DFT results

vdW-DF2 gives TaP (I41md) (+1.6% biaxial strain in the (001) plane) an average volume per atom of 17 Å3/atom.